Simulation summary

GaSb (F-43m, No. 216), stretched along [100] with all other stress components relaxed to a constant 2 GPa hydrostatic tension, stress and strain in excess of their hydrostatic values by HSE06 on r2SCAN geometries (remark: not checked against measurements; a rough estimate, from a coarse k-mesh) -> ideal tensile strength estimated at the r2SCAN peak strain 12.2 GPa
W substituting for Cu at the Σ5 (210)[001] symmetric tilt grain boundary in fcc Cu, one W atom per 0.14 nm² of boundary, pulled along its normal at 0 K with the lateral lattice held, 30-site bicrystal 3.6 Å across at its narrowest with boundaries 12 Å apart by RPBE (remark: not checked against measurements; usually a few % past an instability) -> highest normal stress reached in ideal tensile deformation 16.6 GPa